Relaxed structures from a DFT study of W on Si's site near the interface of pseudomorphic Si0.75Ge0.25 on Si(001)

They can include metastable forms and reference structures, such as a clean host or a free molecule. Learned potentials proposed many of the starting structures, and made any amorphous part.

A periodic cell (Ge30Si209W, charge +2), relaxed in r2SCAN:
240
Lattice="12.174 0 0 0 12.174 0 0 0 32.9198" pbc="T T T"
Si 7.913 0.597 0.683
Si 11.562 1.853 0.688
Si 3.039 3.032 0.708
Si 6.681 4.286 0.687
Ge 10.345 5.473 0.711
Si 1.83 6.683 0.705
Si 5.47 7.924 0.703
Ge 9.121 9.132 0.709
Ge 0.628 10.308 0.686
Si 4.267 11.564 0.711
Ge 0.01 0.027 2.082
Si 3.655 1.216 2.078
Ge 7.307 2.444 2.079
Si 10.966 3.633 2.103
Si 2.406 4.852 2.06
Si 6.103 6.109 2.054
Si 9.748 7.309 2.115
Si 1.227 8.48 2.102
Si 4.853 9.739 2.082
Si 8.468 10.977 2.082
Ge 4.251 5.494 3.435
Si 7.914 6.707 3.433
Si 1.861 0.605 3.461
Si 5.469 1.796 3.453
Si 9.161 3.026 3.47
Si 0.605 4.271 3.454
Si 11.582 7.89 3.469
Si 3.04 9.131 3.458
Si 6.669 10.35 3.454
Ge 10.306 11.564 3.484
Si 6.085 0.003 4.832
Ge 8.53 4.876 4.848
Si 0.005 6.075 4.849
Si 3.61 7.319 4.837
Si 7.292 8.517 4.785
Si 10.97 9.709 4.817
Si 2.461 10.969 4.817
Si 9.718 1.239 4.883
Ge 1.206 2.432 4.864
Ge 4.868 3.625 4.872
Si 7.887 0.635 6.212
Si 10.384 5.46 6.24
Si 1.824 6.678 6.218
Ge 5.482 7.878 6.198
Ge 9.136 9.08 6.191
Ge 0.617 10.362 6.211
Si 4.259 11.61 6.188
Si 11.532 1.816 6.259
Si 3.03 3.042 6.274
Si 6.708 4.247 6.254
Si 12.165 0.019 7.632
Si 3.652 1.217 7.611
Si 7.304 2.434 7.611
Si 10.957 3.646 7.625
Si 2.428 4.873 7.615
Si 6.082 6.05 7.619
Si 9.722 7.25 7.601
Si 1.204 8.497 7.572
Ge 4.881 9.786 7.588
Ge 8.54 10.974 7.605
Si 1.831 0.613 8.976
Si 5.478 1.843 8.965
Si 9.131 3.018 8.982
Si 0.611 4.26 8.986
Si 4.262 5.439 8.976
Si 7.911 6.647 8.962
Ge 11.55 7.918 8.986
Ge 3.006 9.147 8.982
Si 6.71 10.357 8.989
Si 10.376 11.568 9.02
Si 1.238 2.439 10.336
Si 8.503 4.839 10.333
Ge 6.117 0.025 10.37
Si 9.732 1.209 10.363
Si 4.869 3.637 10.363
Si 0.011 6.076 10.358
Ge 3.657 7.272 10.383
Ge 7.326 8.506 10.359
Si 10.949 9.756 10.406
Si 2.373 10.979 10.368
Ge 11.593 1.793 11.743
Si 3.046 3.017 11.722
Si 6.707 4.233 11.717
Ge 10.323 5.506 11.731
Si 7.954 0.621 11.783
Si 1.794 6.687 11.751
Si 5.494 7.889 11.765
Si 9.136 9.157 11.779
Si 0.606 10.337 11.768
Ge 4.225 11.569 11.752
Si 3.606 1.229 13.137
Si 7.34 2.455 13.116
Si 2.408 4.845 13.079
Si 6.14 6.065 13.11
Si 9.692 7.332 13.138
Si 1.224 8.513 13.117
Ge 10.967 3.66 13.17
Ge 4.881 9.71 13.176
Si 8.528 10.968 13.152
Si 0.008 12.133 13.16
Si 1.831 0.566 14.516
Ge 5.487 1.817 14.493
Si 9.104 3.076 14.542
Si 0.655 4.259 14.548
W 4.256 5.484 14.527
Ge 11.547 7.94 14.518
Si 3.012 9.105 14.531
Si 6.728 10.363 14.548
Si 10.354 11.556 14.52
Si 7.912 6.71 14.559
Ge 9.72 1.222 15.912
Ge 1.235 2.406 15.925
Si 8.517 4.885 15.919
Ge 0.014 6.079 15.943
Si 7.313 8.54 15.917
Si 10.944 9.773 15.927
Si 2.432 10.936 15.907
Si 6.085 12.158 15.932
Si 4.883 3.645 15.963
Si 3.65 7.341 15.975
Si 7.887 0.599 17.312
Si 11.558 1.829 17.319
Si 3.057 3.042 17.335
Si 6.722 4.27 17.311
Si 10.326 5.468 17.308
Si 1.839 6.707 17.344
Si 5.51 7.934 17.306
Si 9.134 9.135 17.288
Si 0.606 10.357 17.282
Si 4.253 11.555 17.278
Si 12.173 0 18.659
Si 3.662 1.202 18.664
Si 7.306 2.433 18.668
Si 10.95 3.654 18.668
Si 2.441 4.872 18.681
Si 6.091 6.094 18.661
Si 9.736 7.309 18.654
Si 1.211 8.546 18.669
Si 4.871 9.752 18.665
Si 8.517 10.952 18.661
Si 1.825 0.611 20.021
Si 5.484 1.825 20.027
Si 9.135 3.044 20.03
Si 0.606 4.266 20.026
Si 4.27 5.486 20.027
Si 7.915 6.702 20.02
Si 11.56 7.917 20.018
Si 3.044 9.139 20.022
Si 6.699 10.353 20.028
Si 10.347 11.564 20.019
Si 6.094 0.004 21.388
Si 9.739 1.216 21.383
Si 1.216 2.438 21.379
Si 4.87 3.655 21.38
Si 8.52 4.875 21.38
Si 12.172 6.095 21.38
Si 3.652 7.313 21.381
Si 7.302 8.525 21.383
Si 10.954 9.744 21.381
Si 2.437 10.964 21.383
Si 7.919 0.612 22.747
Si 11.568 1.829 22.741
Si 3.044 3.05 22.739
Si 6.698 4.264 22.74
Si 10.349 5.482 22.739
Si 1.826 6.702 22.737
Si 5.478 7.918 22.742
Si 9.129 9.133 22.741
Si 0.608 10.352 22.739
Si 4.264 11.572 22.741
Si -0.001 0.004 24.099
Si 3.651 1.225 24.097
Si 7.306 2.44 24.1
Si 10.956 3.657 24.098
Si 2.431 4.876 24.096
Si 6.084 6.09 24.098
Si 9.738 7.309 24.098
Si 1.216 8.528 24.098
Si 4.869 9.746 24.099
Si 8.523 10.961 24.104
Si 1.827 0.616 25.457
Si 5.48 1.83 25.456
Si 9.133 3.048 25.459
Si 0.61 4.266 25.457
Si 4.26 5.482 25.455
Si 7.914 6.697 25.456
Si 11.565 7.918 25.456
Si 3.043 9.137 25.455
Si 6.696 10.351 25.458
Si 10.35 11.569 25.461
Si 6.083 0.005 26.816
Si 9.738 1.223 26.82
Si 1.216 2.442 26.817
Si 4.866 3.656 26.813
Si 8.518 4.872 26.817
Si 12.17 6.093 26.816
Si 3.649 7.31 26.811
Si 7.304 8.525 26.813
Si 10.957 9.744 26.818
Si 2.433 10.964 26.814
Si 7.91 0.612 28.174
Si 11.567 1.833 28.178
Si 3.046 3.048 28.174
Si 6.693 4.261 28.174
Si 10.347 5.479 28.175
Si 1.828 6.701 28.171
Si 5.479 7.913 28.167
Si 9.13 9.134 28.174
Si 0.611 10.352 28.173
Si 4.258 11.57 28.175
Si 0.002 0.006 29.532
Si 3.649 1.225 29.537
Si 7.296 2.436 29.536
Si 10.954 3.657 29.541
Si 2.434 4.877 29.53
Si 6.076 6.088 29.53
Si 9.732 7.306 29.529
Si 1.219 8.529 29.532
Si 4.87 9.74 29.524
Si 8.518 10.963 29.534
Si 1.827 0.611 30.895
Si 5.474 1.828 30.902
Si 9.125 3.041 30.893
Si 0.617 4.266 30.892
Si 4.257 5.481 30.898
Si 7.904 6.697 30.884
Si 11.565 7.91 30.88
Si 3.054 9.126 30.888
Si 6.69 10.351 30.888
Si 10.35 11.574 30.885
Si 8.493 4.87 32.239
Si 0.016 6.099 32.245
Si 7.272 8.517 32.24
Si 10.949 9.739 32.221
Si 2.469 10.963 32.239
Si 6.082 0 32.258
Si 9.738 1.22 32.258
Si 1.218 2.441 32.256
Si 4.855 3.656 32.263
Si 3.647 7.306 32.265

A periodic cell (Ge30Si209W, charge +2), relaxed in r2SCAN:
240
Lattice="12.174 0 0 0 12.174 0 0 0 32.9198" pbc="T T T"
Si 7.912 0.604 0.686
Si 11.561 1.859 0.69
Si 3.035 3.037 0.708
Si 6.678 4.291 0.687
Ge 10.342 5.481 0.713
Si 1.827 6.691 0.709
Si 5.467 7.932 0.706
Ge 9.118 9.141 0.714
Ge 0.625 10.315 0.69
Si 4.263 11.572 0.715
Ge 0.008 0.034 2.086
Si 3.652 1.224 2.082
Ge 7.307 2.45 2.08
Si 10.966 3.641 2.103
Si 2.405 4.857 2.06
Si 6.104 6.115 2.054
Si 9.75 7.318 2.119
Si 1.227 8.489 2.108
Si 4.852 9.748 2.086
Si 8.469 10.986 2.087
Ge 4.245 5.51 3.435
Si 7.908 6.721 3.434
Si 1.852 0.626 3.47
Si 5.465 1.811 3.457
Si 9.158 3.042 3.471
Si 0.6 4.287 3.458
Si 11.577 7.911 3.478
Si 3.035 9.152 3.466
Si 6.663 10.369 3.459
Ge 10.302 11.583 3.494
Si 6.082 0.022 4.84
Si 3.607 7.333 4.837
Si 7.288 8.531 4.783
Si 10.971 9.731 4.83
Si 2.46 10.993 4.826
Si 9.715 1.26 4.891
Ge 1.197 2.453 4.876
Ge 4.864 3.641 4.871
Ge 8.528 4.89 4.85
Si 0.001 6.091 4.853
Si 7.881 0.668 6.22
Si 10.377 5.481 6.246
Si 1.816 6.704 6.22
Ge 5.474 7.902 6.197
Ge 9.125 9.103 6.191
Ge 0.614 10.403 6.229
Si 4.253 11.641 6.201
Si 11.517 1.85 6.28
Si 3.025 3.068 6.279
Si 6.7 4.27 6.256
Si 3.65 1.251 7.626
Si 7.292 2.465 7.625
Si 2.42 4.897 7.617
Si 6.073 6.072 7.617
Si 9.711 7.269 7.6
Si 1.2 8.524 7.575
Ge 4.88 9.807 7.588
Ge 8.541 11.002 7.599
Si 12.171 0.066 7.659
Si 10.93 3.676 7.655
Si 1.837 0.679 9.016
Si 5.468 1.881 8.986
Si 9.091 3.065 9.026
Si 0.602 4.291 8.993
Si 4.251 5.472 8.978
Si 7.895 6.677 8.963
Ge 11.532 7.955 8.979
Ge 2.998 9.181 8.983
Si 6.707 10.399 8.977
Si 10.367 11.604 9.021
Si 12.155 6.102 10.341
Ge 7.34 8.553 10.338
Ge 6.117 0.052 10.375
Si 9.723 1.238 10.37
Si 1.239 2.513 10.395
Si 4.85 3.682 10.386
Si 8.448 4.901 10.389
Ge 3.651 7.298 10.384
Si 10.948 9.787 10.405
Si 2.372 11.012 10.376
Ge 10.312 5.528 11.738
Si 1.759 6.745 11.72
Si 5.495 7.979 11.725
Si 7.944 0.652 11.79
Ge 11.582 1.805 11.752
Si 3.063 3.115 11.82
Si 6.621 4.301 11.814
Si 9.136 9.19 11.778
Si 0.605 10.361 11.765
Ge 4.218 11.609 11.753
Si 7.314 2.483 13.134
Si 9.736 7.37 13.13
Si 1.248 8.543 13.124
Si 3.583 1.251 13.159
Ge 10.91 3.654 13.164
Si 2.267 4.978 13.167
Si 6.162 6.278 13.181
Ge 4.874 9.749 13.187
Si 8.525 10.998 13.157
Si 0.004 12.138 13.165
W 4.475 4.847 14.082
Si 1.836 0.501 14.525
Ge 5.43 1.937 14.508
Ge 11.581 7.943 14.517
Si 3.082 8.947 14.536
Si 6.718 10.417 14.549
Si 10.353 11.554 14.521
Si 9.075 3.075 14.556
Si 0.566 4.205 14.566
Si 7.988 6.766 14.568
Si 3.802 6.874 15.614
Si 6.058 0.045 15.947
Ge 9.717 1.216 15.914
Ge 1.233 2.355 15.921
Si 8.524 4.9 15.915
Ge 0.024 6.06 15.941
Si 7.302 8.569 15.917
Si 10.951 9.762 15.923
Si 2.463 10.828 15.883
Si 4.851 3.738 16.163
Si 1.966 6.618 17.201
Si 5.456 7.804 17.163
Si 7.886 0.589 17.312
Si 11.556 1.794 17.324
Si 10.336 5.451 17.314
Si 9.142 9.122 17.285
Si 0.629 10.314 17.267
Si 4.244 11.512 17.265
Si 3.015 2.976 17.383
Si 6.783 4.269 17.366
Si 9.749 7.294 18.647
Si 1.282 8.459 18.573
Si 4.864 9.648 18.571
Si 0.012 12.13 18.649
Si 3.66 1.135 18.681
Si 7.328 2.402 18.69
Si 10.961 3.628 18.667
Si 2.446 4.85 18.675
Si 6.099 6.096 18.66
Si 8.514 10.929 18.652
Si 1.819 0.572 20.028
Si 5.483 1.794 20.022
Si 9.15 3.016 20.041
Si 0.609 4.242 20.025
Si 4.28 5.455 20.02
Si 7.933 6.687 20.021
Si 11.614 7.875 19.964
Si 3.057 9.097 19.98
Si 6.68 10.285 19.971
Si 10.354 11.532 20.004
Si 10.982 9.699 21.342
Si 9.755 1.179 21.38
Si 1.225 2.411 21.375
Si 4.878 3.626 21.377
Si 8.528 4.852 21.377
Si 0.007 6.073 21.372
Si 3.66 7.285 21.366
Si 7.308 8.503 21.374
Si 2.445 10.913 21.363
Si 6.089 12.121 21.351
Si 7.916 0.568 22.717
Si 11.574 1.804 22.737
Si 3.048 3.025 22.733
Si 6.703 4.237 22.735
Si 10.355 5.464 22.733
Si 1.835 6.68 22.73
Si 5.483 7.891 22.731
Si 9.152 9.104 22.715
Si 0.616 10.319 22.723
Si 4.266 11.538 22.723
Si 3.658 1.194 24.084
Si 7.31 2.402 24.081
Si 10.961 3.634 24.09
Si 2.438 4.853 24.09
Si 6.091 6.066 24.091
Si 9.744 7.287 24.091
Si 1.221 8.502 24.092
Si 4.875 9.719 24.09
Si 8.537 10.93 24.084
Si 0.011 12.149 24.088
Si 1.832 0.594 25.448
Si 5.482 1.806 25.444
Si 9.132 3.022 25.444
Si 4.263 5.463 25.449
Si 7.917 6.679 25.45
Si 3.048 9.118 25.449
Si 6.705 10.328 25.444
Si 10.356 11.55 25.449
Si 0.611 4.249 25.45
Si 11.568 7.899 25.452
Si 9.744 1.203 26.811
Si 1.221 2.423 26.808
Si 4.873 3.635 26.805
Si 8.521 4.85 26.806
Si 0 6.074 26.813
Si 3.654 7.292 26.807
Si 7.309 8.506 26.809
Si 10.96 9.727 26.812
Si 2.44 10.945 26.809
Si 6.092 12.157 26.805
Si 7.913 0.599 28.168
Si 11.569 1.821 28.171
Si 3.047 3.036 28.167
Si 6.693 4.248 28.168
Si 10.344 5.464 28.168
Si 1.828 6.69 28.168
Si 5.48 7.901 28.164
Si 9.132 9.123 28.171
Si 0.613 10.341 28.169
Si 4.264 11.557 28.169
Si 3.654 1.213 29.531
Si 7.3 2.424 29.532
Si 10.957 3.646 29.537
Si 2.438 4.866 29.527
Si 6.08 6.076 29.527
Si 9.734 7.293 29.525
Si 1.222 8.518 29.53
Si 4.873 9.728 29.524
Si 8.521 10.952 29.532
Si 0.006 12.169 29.528
Si 1.828 0.608 30.891
Si 5.474 1.825 30.899
Si 9.124 3.038 30.891
Si 0.615 4.263 30.89
Si 4.256 5.478 30.897
Si 7.902 6.694 30.884
Si 11.562 7.905 30.878
Si 3.053 9.124 30.889
Si 6.69 10.348 30.889
Si 10.351 11.571 30.885
Si 8.495 4.867 32.238
Si 0.019 6.097 32.245
Si 7.274 8.515 32.243
Si 10.951 9.736 32.221
Si 2.47 10.961 32.24
Si 9.741 1.218 32.258
Si 1.219 2.438 32.253
Si 4.856 3.653 32.262
Si 3.649 7.304 32.266
Si 6.083 12.172 32.259

A periodic cell (Ge30Si209W, charge +2), relaxed in r2SCAN:
240
Lattice="12.174 0 0 0 12.174 0 0 0 32.9198" pbc="T T T"
Si 7.917 0.592 0.688
Si 11.565 1.848 0.693
Si 3.039 3.025 0.712
Si 6.681 4.279 0.69
Ge 10.343 5.466 0.715
Si 1.831 6.678 0.706
Si 5.471 7.919 0.704
Ge 9.123 9.127 0.71
Ge 0.631 10.302 0.689
Si 4.274 11.557 0.714
Ge 0.017 0.016 2.085
Si 3.663 1.204 2.08
Ge 7.311 2.434 2.083
Si 10.967 3.622 2.108
Si 2.406 4.843 2.06
Si 6.107 6.101 2.054
Si 9.751 7.301 2.116
Si 1.232 8.473 2.105
Si 4.863 9.728 2.088
Si 8.477 10.967 2.086
Ge 4.252 5.482 3.434
Si 7.914 6.696 3.435
Si 1.87 0.592 3.465
Si 5.475 1.78 3.462
Si 9.163 3.009 3.481
Si 0.605 4.262 3.458
Si 11.584 7.879 3.471
Si 3.045 9.12 3.462
Si 6.68 10.335 3.463
Ge 10.313 11.552 3.493
Ge 8.534 4.863 4.849
Si 3.616 7.302 4.837
Si 7.307 8.497 4.799
Si 10.979 9.693 4.826
Si 2.471 10.953 4.825
Si 6.094 12.155 4.841
Si 9.722 1.217 4.897
Ge 1.216 2.418 4.86
Ge 4.872 3.61 4.871
Si 0.006 6.064 4.856
Si 7.891 0.6 6.234
Si 10.384 5.446 6.248
Si 1.829 6.663 6.221
Ge 5.485 7.86 6.2
Ge 9.153 9.055 6.21
Ge 0.627 10.338 6.22
Si 4.269 11.587 6.201
Si 11.546 1.799 6.258
Si 3.036 3.026 6.276
Si 6.713 4.228 6.255
Si 3.658 1.199 7.611
Si 7.312 2.413 7.613
Si 10.968 3.626 7.62
Si 2.434 4.855 7.616
Si 6.088 6.029 7.618
Si 9.747 7.225 7.635
Si 1.221 8.472 7.588
Ge 4.887 9.755 7.602
Ge 8.538 10.928 7.638
Si 12.171 12.171 7.629
Si 1.836 0.582 8.969
Si 5.486 1.817 8.966
Si 9.148 2.989 8.975
Si 0.62 4.235 8.989
Si 4.271 5.412 8.977
Si 7.913 6.62 8.969
Ge 11.589 7.88 9.029
Ge 3.016 9.118 9.005
Si 6.7 10.299 9.031
Si 10.385 11.541 9.024
Si 1.228 2.401 10.322
Si 8.535 4.816 10.315
Si 9.735 1.183 10.364
Si 4.874 3.614 10.364
Si 0.061 6.019 10.416
Ge 3.672 7.228 10.408
Ge 7.323 8.434 10.421
Si 10.962 9.732 10.414
Si 2.377 10.959 10.376
Ge 6.121 12.172 10.377
Ge 11.592 1.763 11.744
Si 3.046 2.948 11.692
Si 6.741 4.186 11.683
Ge 10.332 5.489 11.738
Si 7.951 0.607 11.781
Si 9.146 9.149 11.79
Si 0.615 10.313 11.777
Ge 4.227 11.548 11.754
Si 1.869 6.625 11.852
Si 5.465 7.8 11.871
Si 7.315 2.434 13.127
Si 9.745 7.339 13.134
Si 1.251 8.49 13.139
Si 3.617 1.207 13.154
Ge 10.921 3.624 13.162
Si 2.385 4.653 13.164
Si 6.279 5.937 13.187
Ge 4.904 9.704 13.198
Si 8.534 10.968 13.156
Si 0.013 12.107 13.167
W 4.063 6.104 14.066
Si 1.838 0.519 14.518
Ge 5.418 1.986 14.514
Si 9.069 3.076 14.542
Ge 11.572 7.944 14.532
Si 3.064 9.004 14.545
Si 10.352 11.56 14.522
Si 0.571 4.2 14.561
Si 7.987 6.759 14.57
Si 6.723 10.428 14.557
Si 4.73 4.112 15.62
Si 6.054 0.088 15.905
Ge 9.712 1.232 15.91
Ge 1.24 2.374 15.932
Si 8.505 4.904 15.916
Ge 0.005 6.063 15.937
Si 7.309 8.586 15.91
Si 10.947 9.78 15.929
Si 2.456 10.88 15.922
Si 3.682 7.252 16.134
Si 3.106 3.177 17.186
Si 6.594 4.363 17.174
Si 7.858 0.64 17.296
Si 11.542 1.841 17.32
Si 10.312 5.485 17.314
Si 5.541 7.997 17.349
Si 9.129 9.166 17.29
Si 0.603 10.37 17.284
Si 4.255 11.603 17.264
Si 1.782 6.713 17.389
Si 3.668 1.309 18.57
Si 7.238 2.517 18.573
Si 8.503 10.992 18.648
Si 0 0.021 18.653
Si 10.938 3.67 18.663
Si 2.436 4.875 18.674
Si 6.086 6.12 18.656
Si 9.726 7.334 18.65
Si 1.192 8.576 18.686
Si 4.867 9.816 18.675
Si 1.841 0.677 19.963
Si 5.467 1.87 19.983
Si 9.077 3.082 19.975
Si 0.59 4.283 20.021
Si 4.259 5.515 20.02
Si 7.913 6.727 20.021
Si 11.542 7.941 20.027
Si 3.041 9.172 20.017
Si 6.7 10.387 20.031
Si 10.336 11.593 20.004
Si 9.709 1.254 21.344
Si 2.437 11.018 21.346
Si 6.08 0.05 21.362
Si 1.211 2.46 21.368
Si 4.863 3.68 21.368
Si 8.511 4.892 21.37
Si 12.166 6.114 21.376
Si 3.645 7.339 21.375
Si 7.293 8.55 21.379
Si 10.937 9.774 21.376
Si 7.905 0.638 22.727
Si 11.543 1.855 22.711
Si 3.036 3.073 22.727
Si 6.688 4.283 22.732
Si 10.34 5.498 22.731
Si 1.82 6.726 22.732
Si 5.471 7.939 22.737
Si 9.121 9.155 22.739
Si 0.607 10.391 22.71
Si 4.258 11.603 22.722
Si 12.158 0.03 24.078
Si 3.644 1.246 24.088
Si 7.299 2.458 24.092
Si 10.95 3.672 24.088
Si 2.428 4.895 24.089
Si 6.08 6.109 24.092
Si 9.732 7.324 24.091
Si 1.211 8.559 24.078
Si 4.862 9.771 24.084
Si 8.509 10.984 24.091
Si 1.814 0.633 25.441
Si 5.472 1.844 25.449
Si 0.604 4.281 25.448
Si 4.255 5.496 25.449
Si 11.563 7.937 25.444
Si 3.038 9.156 25.443
Si 6.687 10.368 25.45
Si 10.34 11.586 25.448
Si 9.126 3.059 25.451
Si 7.909 6.711 25.451
Si 6.077 0.017 26.811
Si 9.734 1.234 26.814
Si 1.211 2.454 26.81
Si 4.864 3.668 26.809
Si 8.515 4.882 26.812
Si 12.169 6.107 26.807
Si 3.646 7.325 26.802
Si 7.3 8.538 26.807
Si 10.951 9.757 26.807
Si 2.425 10.979 26.803
Si 7.905 0.619 28.17
Si 11.564 1.84 28.173
Si 3.041 3.055 28.17
Si 6.69 4.267 28.171
Si 10.344 5.487 28.168
Si 1.825 6.71 28.166
Si 5.475 7.921 28.162
Si 9.127 9.143 28.169
Si 0.606 10.361 28.166
Si 4.252 11.579 28.169
Si 0.002 0.01 29.529
Si 3.648 1.229 29.534
Si 7.295 2.44 29.535
Si 10.954 3.663 29.537
Si 2.433 4.882 29.527
Si 6.075 6.093 29.526
Si 9.73 7.31 29.525
Si 1.217 8.533 29.527
Si 4.868 9.745 29.52
Si 8.518 10.968 29.531
Si 1.827 0.611 30.895
Si 5.473 1.829 30.902
Si 9.124 3.042 30.892
Si 0.615 4.267 30.891
Si 4.255 5.482 30.897
Si 7.902 6.698 30.882
Si 11.562 7.91 30.877
Si 3.052 9.128 30.887
Si 6.69 10.352 30.886
Si 10.35 11.575 30.886
Si 8.493 4.867 32.238
Si 0.016 6.097 32.246
Si 7.274 8.515 32.24
Si 10.953 9.736 32.22
Si 2.474 10.96 32.241
Si 9.742 1.218 32.26
Si 1.219 2.438 32.255
Si 4.855 3.653 32.264
Si 3.648 7.305 32.264
Si 6.087 12.17 32.258
